Relaxed structures from a DFT study of the reaction InMe2* → InMe* + Me* (further dissociation; following InMe3 → InMe2* + Me*; the grafted In is bonded to two O of the surface) on bare monoclinic HfO2(-111)

They can include metastable forms, forms that only their symmetry keeps from distorting, and reference structures, such as a clean host or a free molecule. Many lattices were held, and may come from another functional. Learned potentials proposed many of the starting structures, and made any amorphous part.

A slab (3 C, 9 H, 36 Hf, 1 In and 72 O atoms), relaxed in r2SCAN+rVV10 with the first 36 atoms held:
121
Lattice="11.8704 0 0 -4.9449 11.0328 0 0 0 25" pbc="T T F"
O 7.925 3.174 6
O 2.319 6.852 6
O -3.286 10.529 6
O 10.59 0.415 6.448
O 4.985 4.093 6.448
O -0.62 7.771 6.448
O 4.385 0.5 6.553
O -1.22 4.177 6.553
O 5.045 7.855 6.553
O 8.164 0.628 6.949
Hf 9.442 2.306 6.904
O 2.559 4.306 6.949
Hf 3.837 5.984 6.904
O -3.046 7.983 6.949
Hf -1.768 9.662 6.904
O 1.771 1.988 7.136
O 8.036 5.665 7.136
O 2.431 9.343 7.136
Hf 3.791 2.556 7.16
Hf -1.815 6.234 7.16
Hf 4.451 9.911 7.16
Hf 6.25 0.095 7.445
Hf 0.579 0.316 7.425
Hf 0.645 3.773 7.445
Hf 6.844 3.994 7.425
Hf 6.91 7.45 7.445
Hf 1.239 7.671 7.425
O 5.826 2.099 7.943
O 0.221 5.776 7.943
O 6.486 9.454 7.943
O -0.571 2.208 8.154
O 5.695 5.886 8.154
O 0.089 9.564 8.154
O 8.513 3.061 8.492
O 2.908 6.738 8.492
O -2.697 10.416 8.492
O 3.731 2.877 9.132
O -1.873 6.558 9.129
O 4.406 10.248 9.127
O 6.626 0.188 9.501
O 1.031 3.86 9.5
O 7.294 7.536 9.499
O 0.231 0.26 9.735
O 6.489 3.937 9.722
O 0.884 7.618 9.732
Hf 5.483 2.025 10.029
Hf -0.12 5.707 10.029
Hf 6.151 9.379 10.03
O 4.219 0.425 10.247
O -1.388 4.105 10.202
O 4.882 7.781 10.201
Hf -0.28 2.241 10.271
Hf 5.979 5.913 10.27
Hf 0.358 9.602 10.308
Hf 8.54 3.535 10.497
Hf 2.937 7.206 10.477
O -1.591 9.023 10.548
Hf -2.671 10.881 10.518
O 9.646 1.673 10.568
O 4.031 5.352 10.562
Hf 8.377 0.09 10.72
Hf 2.764 3.756 10.743
Hf -2.844 7.429 10.738
O 8.017 5.504 11.035
O 2.437 9.197 10.995
O 1.765 1.831 11.051
O 7.22 1.92 11.272
O 1.622 5.615 11.274
O -3.99 9.279 11.288
O 4.524 2.909 11.63
O -1.096 6.57 11.628
O 5.17 10.235 11.635
O -0.262 2.708 12.276
O 5.983 6.349 12.289
O 0.359 9.916 12.331
O 8.815 3.562 12.619
O 3.221 7.294 12.621
O -2.392 10.919 12.684
O 2.417 3.697 12.813
O -3.225 7.326 12.805
O 3.088 11.017 12.798
Hf 2.046 9.097 13.187
Hf 1.401 1.78 13.338
Hf 7.592 1.985 13.323
Hf 7.684 5.438 13.33
Hf 1.994 5.688 13.329
Hf -3.603 9.337 13.34
O 0.199 0.099 13.631
Hf 4.464 3.241 13.598
O 6.489 3.775 13.644
Hf -1.155 6.895 13.601
Hf 5.121 10.587 13.601
O 0.883 7.45 13.671
O 0.094 5.13 13.813
O 6.309 8.821 13.814
O 5.686 1.465 13.856
Hf -1.192 3.471 13.863
Hf 5.088 7.12 13.882
O -1.742 8.845 14.15
Hf -0.601 10.885 14.078
O 9.468 1.58 14.199
O 3.864 5.292 14.216
O 3.255 1.758 14.276
O -2.339 5.348 14.317
O 3.874 9.081 14.455
O 0.309 2.586 14.772
O 6.599 6.266 14.776
O 1.19 9.981 14.771
C -1.151 10.763 16.25
In 2.543 9.564 16.362
H 1.259 7.197 16.48
H -2.219 10.936 16.451
H 3.005 6.876 16.626
H 7.49 1.202 16.694
H -0.883 9.799 16.698
H 4.329 0.525 16.795
H 9.178 0.663 16.764
C 2.187 7.527 16.952
C 8.162 0.434 17.089
H 2.089 7.425 18.034
H 8.124 0.465 18.179

A slab (3 C, 9 H, 36 Hf, 1 In and 72 O atoms), relaxed in r2SCAN+rVV10 with the first 36 atoms held:
121
Lattice="11.8704 0 0 -4.9449 11.0328 0 0 0 25" pbc="T T F"
O 7.924 3.174 6
O 2.319 6.852 6
O -3.286 10.529 6
O 10.59 0.416 6.448
O 4.985 4.093 6.448
O -0.62 7.771 6.448
O 4.385 0.5 6.553
O -1.22 4.177 6.553
O 5.045 7.855 6.553
O 8.164 0.628 6.949
Hf 9.442 2.306 6.904
O 2.559 4.306 6.949
Hf 3.837 5.984 6.904
O -3.046 7.983 6.949
Hf -1.768 9.662 6.904
O 1.771 1.988 7.136
O 8.036 5.665 7.136
O 2.431 9.343 7.136
Hf 3.79 2.556 7.16
Hf -1.815 6.234 7.16
Hf 4.451 9.911 7.16
Hf 6.25 0.095 7.445
Hf 0.579 0.316 7.425
Hf 0.645 3.773 7.445
Hf 6.844 3.994 7.425
Hf 6.91 7.45 7.445
Hf 1.239 7.671 7.425
O 5.826 2.098 7.943
O 0.221 5.776 7.943
O 6.486 9.454 7.943
O -0.571 2.208 8.154
O 5.695 5.886 8.154
O 0.09 9.564 8.154
O 8.513 3.06 8.492
O 2.908 6.738 8.492
O -2.697 10.416 8.492
O 3.73 2.876 9.133
O -1.873 6.558 9.129
O 4.407 10.248 9.128
O 6.626 0.188 9.501
O 1.031 3.859 9.501
O 7.293 7.537 9.5
O 0.231 0.26 9.736
O 6.489 3.936 9.724
O 0.884 7.617 9.734
Hf 5.483 2.024 10.029
Hf -0.12 5.706 10.029
Hf 6.151 9.379 10.031
O 4.218 0.425 10.247
O -1.388 4.104 10.204
O 4.882 7.781 10.203
Hf -0.28 2.241 10.271
Hf 5.979 5.913 10.271
Hf 0.357 9.602 10.308
Hf 8.539 3.535 10.497
Hf 2.936 7.204 10.478
O -1.591 9.023 10.549
Hf -2.671 10.881 10.518
O 9.646 1.673 10.569
O 4.03 5.35 10.56
Hf 8.377 0.09 10.721
Hf 2.764 3.754 10.745
Hf -2.845 7.428 10.739
O 8.017 5.504 11.034
O 2.437 9.197 10.994
O 1.765 1.83 11.052
O 7.22 1.92 11.272
O 1.621 5.612 11.275
O -3.99 9.279 11.289
O 4.524 2.91 11.631
O -1.098 6.567 11.628
O 5.171 10.236 11.636
O -0.263 2.706 12.279
O 5.982 6.345 12.291
O 0.361 9.921 12.331
O 8.813 3.561 12.619
O 3.221 7.292 12.62
O -2.393 10.92 12.686
O 2.415 3.696 12.816
O -3.225 7.326 12.807
O 3.091 11.017 12.799
Hf 2.047 9.098 13.184
Hf 1.4 1.779 13.342
Hf 7.59 1.985 13.322
Hf 7.683 5.437 13.332
Hf 1.992 5.688 13.331
Hf -3.603 9.337 13.341
O 0.199 0.098 13.639
Hf 4.463 3.239 13.599
Hf -1.155 6.895 13.6
Hf 5.122 10.582 13.604
O 6.489 3.774 13.652
O 0.879 7.453 13.659
O 0.094 5.132 13.819
O 6.31 8.819 13.812
O 5.684 1.464 13.85
Hf -1.193 3.471 13.865
Hf 5.087 7.119 13.884
Hf -0.6 10.884 14.079
O 9.463 1.582 14.205
O 3.865 5.289 14.215
O -1.741 8.844 14.153
O 3.255 1.757 14.282
O -2.339 5.346 14.318
O 3.877 9.074 14.452
O 0.307 2.587 14.776
O 6.6 6.268 14.777
O 1.198 9.985 14.77
C -1.143 10.754 16.253
H 8.776 0.854 16.433
H 2.828 6.772 16.386
In 2.527 9.494 16.363
H 1.105 7.212 16.45
H -2.212 10.916 16.46
H -0.867 9.789 16.696
H 4.333 0.516 16.8
C 2.096 7.442 16.848
C 8.248 0.277 17.195
H 7.41 0.871 17.568
H 2.101 7.251 17.922
H 8.929 0.076 18.023

A slab (3 C, 9 H, 36 Hf, 1 In and 72 O atoms), relaxed in r2SCAN+rVV10 with the first 36 atoms held:
121
Lattice="11.8704 0 0 -4.9449 11.0328 0 0 0 25" pbc="T T F"
O 7.924 3.174 6
O 2.319 6.852 6
O -3.286 10.529 6
O 10.59 0.416 6.448
O 4.985 4.093 6.448
O -0.62 7.771 6.448
O 4.385 0.5 6.553
O -1.22 4.177 6.553
O 5.045 7.855 6.553
O 8.164 0.628 6.949
Hf 9.442 2.306 6.904
O 2.559 4.306 6.949
Hf 3.837 5.984 6.904
O -3.046 7.983 6.949
Hf -1.768 9.662 6.904
O 1.771 1.988 7.136
O 8.036 5.665 7.136
O 2.431 9.343 7.136
Hf 3.79 2.556 7.16
Hf -1.815 6.234 7.16
Hf 4.451 9.911 7.16
Hf 6.25 0.095 7.445
Hf 0.579 0.316 7.425
Hf 0.645 3.773 7.445
Hf 6.844 3.994 7.425
Hf 6.91 7.45 7.445
Hf 1.239 7.671 7.425
O 5.826 2.098 7.943
O 0.221 5.776 7.943
O 6.486 9.454 7.943
O -0.571 2.208 8.154
O 5.695 5.886 8.154
O 0.09 9.564 8.154
O 8.513 3.06 8.492
O 2.908 6.738 8.492
O -2.697 10.416 8.492
O 3.729 2.899 9.136
O -1.867 6.575 9.117
O 4.409 10.254 9.125
O 6.626 0.189 9.499
O 1.038 3.85 9.5
O 7.292 7.538 9.494
O 0.238 0.267 9.735
O 6.493 3.937 9.72
O 0.879 7.624 9.734
Hf 5.473 2.035 10.024
Hf -0.095 5.703 10.034
Hf 6.145 9.374 10.029
O 4.209 0.43 10.215
O -1.383 4.1 10.174
O 4.88 7.779 10.206
Hf -0.273 2.25 10.27
Hf 5.985 5.914 10.261
Hf 0.355 9.612 10.3
Hf 8.551 3.535 10.489
Hf 2.925 7.173 10.49
Hf -2.673 10.894 10.514
O 9.654 1.671 10.572
O 4.051 5.352 10.573
O -1.581 9.031 10.586
Hf 8.38 0.1 10.708
Hf -2.843 7.429 10.715
Hf 2.751 3.787 10.781
O 8.029 5.5 11.023
O 2.442 9.189 10.979
O 1.769 1.843 11.072
O 7.224 1.921 11.268
O 1.634 5.616 11.261
O -3.993 9.287 11.283
O 4.517 2.9 11.633
O -1.153 6.511 11.595
O 5.172 10.235 11.635
O -0.254 2.742 12.276
O 6.037 6.378 12.274
O 0.412 10.046 12.319
O 8.852 3.554 12.613
O 3.264 7.316 12.669
O -2.389 10.93 12.684
O -3.215 7.342 12.795
O 3.107 11.013 12.791
O 2.417 3.736 12.865
Hf 2.065 9.098 13.104
Hf 1.412 1.814 13.334
Hf 7.608 1.983 13.315
Hf 7.724 5.424 13.303
O 0.808 7.512 13.32
Hf -3.609 9.345 13.326
Hf 2.029 5.746 13.517
Hf -1.159 6.915 13.544
O 0.202 0.123 13.607
Hf 4.495 3.24 13.592
O 6.522 3.766 13.6
Hf 5.14 10.61 13.596
O 0.089 5.179 13.834
O 6.3 8.84 13.837
O 5.729 1.443 13.917
Hf -1.171 3.513 13.862
Hf 5.142 7.074 13.872
O 4.045 5.227 14.13
O -1.735 8.875 14.139
Hf -0.625 10.905 14.052
O 9.456 1.57 14.237
O 3.269 1.745 14.273
O -2.332 5.353 14.31
O 3.857 9.142 14.537
O 0.318 2.608 14.777
O 6.666 6.257 14.768
O 1.193 9.883 14.786
C 2.132 6.643 15.726
H 1.301 7.368 15.813
H 3.126 7.106 15.877
In 2.503 9.373 16.217
C -1.068 10.773 16.26
H -2.123 10.968 16.505
H 2.034 5.934 16.556
H -0.811 9.794 16.684
H 4.452 0.512 16.796
C 3.133 9.79 18.197
H 3.767 10.677 18.18
H 3.695 8.936 18.571
H 2.258 9.967 18.819

A slab (3 C, 9 H, 36 Hf, 1 In and 72 O atoms), relaxed in r2SCAN+rVV10 with the first 36 atoms held:
121
Lattice="11.8704 0 0 -4.9449 11.0328 0 0 0 25" pbc="T T F"
O 7.925 3.174 6
O 2.319 6.852 6
O -3.286 10.529 6
O 10.59 0.415 6.448
O 4.985 4.093 6.448
O -0.62 7.771 6.448
O 4.385 0.5 6.553
O -1.22 4.177 6.553
O 5.045 7.855 6.553
O 8.164 0.628 6.949
Hf 9.442 2.306 6.904
O 2.559 4.306 6.949
Hf 3.837 5.984 6.904
O -3.046 7.983 6.949
Hf -1.768 9.662 6.904
O 1.771 1.988 7.136
O 8.036 5.665 7.136
O 2.431 9.343 7.136
Hf 3.791 2.556 7.16
Hf -1.815 6.234 7.16
Hf 4.451 9.911 7.16
Hf 6.25 0.095 7.445
Hf 0.579 0.316 7.425
Hf 0.645 3.773 7.445
Hf 6.844 3.994 7.425
Hf 6.91 7.45 7.445
Hf 1.239 7.671 7.425
O 5.826 2.099 7.943
O 0.221 5.776 7.943
O 6.486 9.454 7.943
O -0.571 2.208 8.154
O 5.695 5.886 8.154
O 0.089 9.564 8.154
O 8.513 3.061 8.492
O 2.908 6.738 8.492
O -2.697 10.416 8.492
O 3.725 2.903 9.134
O -1.883 6.553 9.12
O 4.406 10.221 9.118
O 6.617 0.184 9.499
O 1.024 3.837 9.495
O 7.299 7.517 9.5
O 0.241 0.267 9.731
O 6.506 3.941 9.718
O 0.872 7.63 9.715
Hf 5.466 2.04 10.025
Hf -0.096 5.709 10.032
Hf 6.15 9.359 10.023
O 4.212 0.433 10.231
O 4.89 7.766 10.218
Hf -0.268 2.241 10.267
O -1.38 4.101 10.25
Hf 5.991 5.903 10.276
Hf 0.353 9.603 10.305
O 9.648 1.66 10.539
Hf 8.551 3.502 10.501
Hf 2.923 7.172 10.488
Hf -2.676 10.899 10.508
O 4.064 5.35 10.581
O -1.599 9.042 10.561
Hf 8.372 0.09 10.678
Hf -2.838 7.433 10.722
Hf 2.743 3.798 10.778
O 2.428 9.169 10.992
O 1.768 1.853 11.079
O 8.058 5.457 11.088
O 1.641 5.623 11.204
O 7.215 1.931 11.265
O -3.994 9.291 11.282
O 4.508 2.91 11.627
O -1.112 6.605 11.584
O 5.184 10.231 11.605
O -0.287 2.644 12.287
O 6.055 6.375 12.29
O 0.373 9.98 12.332
O 8.909 3.416 12.744
O 3.257 7.301 12.69
O -2.423 10.948 12.681
O 3.105 11.006 12.701
O -3.206 7.357 12.8
O 2.406 3.743 12.87
Hf 2.055 9.094 13.15
Hf 1.392 1.803 13.341
Hf 7.552 1.927 13.347
Hf 7.722 5.424 13.34
Hf -3.607 9.356 13.324
Hf -1.148 6.975 13.54
O 0.84 7.532 13.526
Hf 4.474 3.253 13.583
O 6.521 3.769 13.582
O 0.082 5.195 13.563
Hf 2.073 5.748 13.567
Hf 5.145 10.539 13.568
O 0.182 0.121 13.68
Hf -1.09 3.667 13.81
O 6.308 8.82 13.805
O 5.676 1.479 13.896
Hf 5.14 7.073 13.882
O 4.086 5.236 14.121
O -1.739 8.915 14.141
Hf -0.634 10.91 14.066
O 3.244 1.753 14.276
O -2.297 5.419 14.318
O 3.874 9.147 14.488
O 8.972 1.092 14.672
O 0.258 2.645 14.777
O 6.682 6.272 14.784
O 1.277 10.079 14.762
C 1.937 6.046 15.793
In 2.897 10.569 15.898
H 0.963 6.398 16.159
H 2.684 6.767 16.169
H 2.16 5.1 16.307
C -1.072 10.776 16.258
H -2.141 10.91 16.483
H -0.757 9.821 16.693
H 4.39 0.555 16.793
C 3.313 10.708 17.977
H 9.054 0.402 18.128
H 3.626 9.727 18.336
H 2.409 11.019 18.498

A slab (3 C, 9 H, 36 Hf, 1 In and 72 O atoms), relaxed in r2SCAN+rVV10 with the first 36 atoms held:
121
Lattice="11.8704 0 0 -4.9449 11.0328 0 0 0 25" pbc="T T F"
O 7.925 3.174 6
O 2.319 6.852 6
O -3.286 10.529 6
O 10.59 0.415 6.448
O 4.985 4.093 6.448
O -0.62 7.771 6.448
O 4.385 0.5 6.553
O -1.22 4.177 6.553
O 5.045 7.855 6.553
O 8.164 0.628 6.949
Hf 9.442 2.306 6.904
O 2.559 4.306 6.949
Hf 3.837 5.984 6.904
O -3.046 7.983 6.949
Hf -1.768 9.662 6.904
O 1.771 1.988 7.136
O 8.036 5.665 7.136
O 2.431 9.343 7.136
Hf 3.791 2.556 7.16
Hf -1.815 6.234 7.16
Hf 4.451 9.911 7.16
Hf 6.25 0.095 7.445
Hf 0.579 0.316 7.425
Hf 0.645 3.773 7.445
Hf 6.844 3.994 7.425
Hf 6.91 7.45 7.445
Hf 1.239 7.671 7.425
O 5.826 2.099 7.943
O 0.221 5.776 7.943
O 6.486 9.454 7.943
O -0.571 2.208 8.154
O 5.695 5.886 8.154
O 0.089 9.564 8.154
O 8.513 3.061 8.492
O 2.908 6.738 8.492
O -2.697 10.416 8.492
O 3.734 2.88 9.13
O -1.885 6.528 9.134
O 4.4 10.212 9.114
O 6.613 0.189 9.498
O 1.02 3.869 9.507
O 7.301 7.512 9.507
O 0.23 0.267 9.733
O 6.502 3.938 9.722
O 0.874 7.614 9.714
Hf 5.485 2.029 10.032
Hf -0.123 5.71 10.026
Hf 6.157 9.372 10.021
O 4.895 7.768 10.213
O 4.219 0.427 10.261
Hf -0.28 2.248 10.32
O -1.379 4.1 10.284
Hf 5.986 5.898 10.278
Hf 0.343 9.597 10.3
O 9.633 1.662 10.515
Hf 8.545 3.497 10.522
Hf 2.941 7.202 10.463
O -1.606 9.027 10.531
Hf -2.684 10.896 10.51
O 4.034 5.351 10.554
Hf 8.371 0.097 10.672
Hf 2.759 3.76 10.735
Hf -2.844 7.432 10.739
O 1.765 1.853 11.041
O 2.415 9.177 10.969
O 8.044 5.459 11.1
O 7.214 1.936 11.286
O 1.62 5.631 11.276
O -3.997 9.297 11.276
O 4.517 2.919 11.623
O -1.069 6.616 11.621
O 5.178 10.238 11.596
O 5.986 6.302 12.3
O 0.332 9.882 12.341
O -0.358 2.544 12.351
O 3.241 7.299 12.611
O -2.428 10.921 12.671
O 3.08 10.991 12.677
O 8.885 3.422 12.768
O 2.406 3.718 12.805
O -3.233 7.376 12.782
Hf 2.058 9.093 13.137
Hf 1.344 1.79 13.349
Hf 7.7 5.411 13.345
Hf 2.011 5.707 13.327
Hf -3.617 9.349 13.334
Hf 7.571 1.92 13.39
Hf 4.453 3.246 13.583
O 6.487 3.76 13.639
Hf -1.133 7.005 13.576
Hf 5.135 10.499 13.57
O 0.17 0.078 13.742
O 0.919 7.503 13.689
O 5.662 1.468 13.824
O 6.286 8.775 13.765
O 0.129 5.249 13.912
Hf 5.095 7.068 13.886
Hf -1.149 3.666 14.023
Hf -0.636 10.909 14.055
O 3.259 1.749 14.245
O 3.86 5.294 14.231
O -2.317 5.511 14.231
O -1.758 8.912 14.177
O 3.86 9.053 14.469
O 8.925 0.904 14.681
O 1.28 10.087 14.742
O 0.426 2.69 14.784
O 6.62 6.258 14.784
In 2.893 10.498 15.924
C 9.67 3.312 15.986
H 8.571 3.399 16.026
C -1.045 10.813 16.252
H 9.958 2.381 16.477
H -2.107 10.973 16.491
H -1.831 4.151 16.599
H -0.741 9.86 16.699
H 4.442 0.59 16.766
C 3.292 10.523 18.008
H 8.831 0.376 18.227
H 3.844 9.624 18.282
H 2.348 10.557 18.55

A slab (3 C, 9 H, 36 Hf, 1 In and 72 O atoms), relaxed in r2SCAN+rVV10 with the first 36 atoms held:
121
Lattice="11.8704 0 0 -4.9449 11.0328 0 0 0 25" pbc="T T F"
O 7.925 3.174 6
O 2.319 6.852 6
O -3.286 10.529 6
O 10.59 0.415 6.448
O 4.985 4.093 6.448
O -0.62 7.771 6.448
O 4.385 0.5 6.553
O -1.22 4.177 6.553
O 5.045 7.855 6.553
O 8.164 0.628 6.949
Hf 9.442 2.306 6.904
O 2.559 4.306 6.949
Hf 3.837 5.984 6.904
O -3.046 7.983 6.949
Hf -1.768 9.662 6.904
O 1.771 1.988 7.136
O 8.036 5.665 7.136
O 2.431 9.343 7.136
Hf 3.791 2.556 7.16
Hf -1.815 6.234 7.16
Hf 4.451 9.911 7.16
Hf 6.25 0.095 7.445
Hf 0.579 0.316 7.425
Hf 0.645 3.773 7.445
Hf 6.844 3.994 7.425
Hf 6.91 7.45 7.445
Hf 1.239 7.671 7.425
O 5.826 2.099 7.943
O 0.221 5.776 7.943
O 6.486 9.454 7.943
O -0.571 2.208 8.154
O 5.695 5.886 8.154
O 0.089 9.564 8.154
O 8.513 3.061 8.492
O 2.908 6.738 8.492
O -2.697 10.416 8.492
O 3.727 2.909 9.134
O -1.877 6.565 9.12
O 4.411 10.235 9.115
O 6.619 0.19 9.496
O 1.029 3.844 9.496
O 7.302 7.518 9.502
O 0.241 0.27 9.732
O 6.505 3.944 9.718
O 0.87 7.628 9.72
Hf 5.468 2.042 10.023
Hf -0.096 5.708 10.032
Hf 6.15 9.361 10.022
O 4.208 0.434 10.213
O -1.388 4.101 10.212
O 4.886 7.769 10.198
Hf -0.267 2.249 10.264
Hf 5.988 5.909 10.279
Hf 0.355 9.61 10.305
Hf 8.552 3.508 10.503
Hf 2.922 7.179 10.485
Hf -2.674 10.901 10.508
O 9.66 1.665 10.565
O 4.061 5.353 10.588
O -1.59 9.036 10.583
Hf 8.373 0.096 10.674
Hf -2.838 7.43 10.722
Hf 2.744 3.8 10.78
O 2.431 9.179 10.979
O 1.769 1.851 11.076
O 8.052 5.46 11.09
O 1.638 5.626 11.221
O 7.217 1.936 11.262
O -3.993 9.294 11.278
O 4.504 2.902 11.627
O -1.132 6.551 11.598
O 5.175 10.217 11.603
O -0.237 2.755 12.267
O 6.056 6.411 12.289
O 0.394 10.039 12.319
O 8.927 3.415 12.744
O 3.277 7.32 12.671
O -2.414 10.957 12.68
O 3.11 11.018 12.697
O -3.204 7.372 12.801
O 2.411 3.754 12.873
Hf 2.061 9.111 13.137
Hf 1.4 1.821 13.331
Hf 7.56 1.936 13.345
Hf 7.717 5.44 13.339
Hf -3.606 9.367 13.318
O 0.826 7.553 13.391
Hf 2.092 5.784 13.542
Hf -1.149 6.991 13.542
O 0.175 0.144 13.622
Hf 4.481 3.26 13.579
O 6.525 3.78 13.553
Hf 5.144 10.551 13.563
O 0.114 5.242 13.732
Hf -1.077 3.691 13.817
O 6.319 8.839 13.83
O 5.69 1.492 13.927
Hf 5.133 7.092 13.892
O 4.098 5.236 14.098
O -1.732 8.926 14.138
Hf -0.629 10.924 14.063
O 3.245 1.762 14.273
O -2.307 5.428 14.308
O 3.879 9.158 14.478
O 8.973 1.094 14.671
O 0.241 2.623 14.772
O 6.675 6.279 14.785
O 1.27 10.06 14.759
C 2.123 6.369 15.734
In 2.89 10.567 15.891
H 1.245 6.927 16.084
H 3.007 6.923 16.091
H 2.153 5.418 16.29
C -1.073 10.785 16.255
H -2.143 10.917 16.477
H -0.757 9.831 16.692
H 4.385 0.565 16.795
C 3.291 10.746 17.967
H 4.343 10.989 18.106
H 7.613 0.508 18.376
H 3.05 9.803 18.456

A slab (3 C, 9 H, 36 Hf, 1 In and 72 O atoms), relaxed in r2SCAN+rVV10 with the first 36 atoms held:
121
Lattice="11.8704 0 0 -4.9449 11.0328 0 0 0 25" pbc="T T F"
O 7.924 3.174 6
O 2.319 6.852 6
O -3.286 10.529 6
O 10.59 0.416 6.448
O 4.985 4.093 6.448
O -0.62 7.771 6.448
O 4.385 0.5 6.553
O -1.22 4.177 6.553
O 5.045 7.855 6.553
O 8.164 0.628 6.949
Hf 9.442 2.306 6.904
O 2.559 4.306 6.949
Hf 3.837 5.984 6.904
O -3.046 7.983 6.949
Hf -1.768 9.662 6.904
O 1.771 1.988 7.136
O 8.036 5.665 7.136
O 2.431 9.343 7.136
Hf 3.79 2.556 7.16
Hf -1.815 6.234 7.16
Hf 4.451 9.911 7.16
Hf 6.25 0.095 7.445
Hf 0.579 0.316 7.425
Hf 0.645 3.773 7.445
Hf 6.844 3.994 7.425
Hf 6.91 7.45 7.445
Hf 1.239 7.671 7.425
O 5.826 2.098 7.943
O 0.221 5.776 7.943
O 6.486 9.454 7.943
O -0.571 2.208 8.154
O 5.695 5.886 8.154
O 0.09 9.564 8.154
O 8.513 3.06 8.492
O 2.908 6.738 8.492
O -2.697 10.416 8.492
O 3.729 2.884 9.115
O -1.876 6.544 9.132
O 4.396 10.261 9.135
O 6.627 0.161 9.499
O 1.019 3.853 9.494
O 7.303 7.529 9.502
O 0.243 0.266 9.726
O 6.489 3.941 9.721
O 0.896 7.636 9.735
Hf 5.508 2.013 10.036
Hf -0.121 5.702 10.023
Hf 6.142 9.384 10.018
O 4.222 0.418 10.245
O 4.884 7.791 10.181
Hf -0.29 2.24 10.263
O -1.381 4.099 10.282
Hf 5.989 5.909 10.269
Hf 0.375 9.604 10.331
O 9.657 1.665 10.548
Hf 8.511 3.478 10.523
Hf 2.936 7.249 10.487
O -1.597 9.023 10.548
Hf -2.661 10.867 10.483
O 4.045 5.365 10.572
Hf 2.779 3.782 10.693
Hf -2.845 7.423 10.737
Hf 8.347 0.115 10.773
O 1.777 1.832 11.047
O 8.043 5.467 11.069
O 2.445 9.229 11.067
O 7.22 1.908 11.236
O 1.625 5.623 11.242
O -3.99 9.289 11.297
O 4.469 2.879 11.587
O -1.069 6.606 11.614
O 5.203 10.269 11.621
O -0.243 2.612 12.313
O 6.02 6.426 12.26
O 0.335 9.916 12.352
O 3.22 7.248 12.59
O 8.875 3.431 12.707
O -2.446 10.961 12.663
O 2.404 3.7 12.78
O -3.203 7.324 12.805
O 8.081 0.063 12.901
Hf 1.522 1.767 13.219
O 6.442 3.82 13.347
Hf 7.671 5.449 13.33
Hf 2.024 5.704 13.291
Hf -3.549 9.32 13.347
Hf 2.008 9.159 13.361
Hf 4.468 3.274 13.536
Hf 7.572 2.023 13.623
Hf -1.123 6.904 13.575
Hf 5.115 10.471 13.574
O 0.097 5.095 13.689
O 5.632 1.522 13.836
Hf -1.202 3.538 13.79
Hf 5.068 7.129 13.845
O 0.916 7.428 13.771
O 6.385 8.802 13.787
O 0.313 0.098 13.985
O -1.697 8.837 14.104
Hf -0.577 10.877 14.121
O 3.874 5.289 14.19
O 3.233 1.812 14.277
O -2.306 5.363 14.278
O 3.944 8.984 14.312
O 9.834 1.402 14.368
O 6.582 6.241 14.762
O 1.098 10.061 14.814
O 0.387 2.689 14.859
In -0.394 1.097 15.832
C 7.784 2.701 15.77
H 8.666 3.312 16.029
H -2.731 10.763 16.019
C -1.628 10.753 16.141
H 6.925 3.254 16.172
H 7.882 1.773 16.357
H -1.39 9.845 16.705
H 3.556 0.594 16.764
H 6.204 10.066 17.484
C 11.215 0.104 17.68
H 10.297 0.457 18.147
H 0.207 0.309 18.313
